Calculated properties

an independent-particle absorption spectrum (r2SCAN+U) predicts that orthorhombic distrontium copper trioxide (#71) has a photovoltaic efficiency limit for an absorber thickness of 100 nm of 21.8 %.